Computed values

[PBEsol] Al3Ni2 [P-3m1], anti-site disordering, long-range order parameter 0.50, where 1 is ordered and 0 random (remark: the lattice partly rebuilt itself on relaxing; not fully relaxed): minimum Ni–Ni nearest-neighbor distance = 2.34 Å, minimum Ni–Al nearest-neighbor distance = 2.25 Å, minimum Al–Al nearest-neighbor distance = 2.47 Å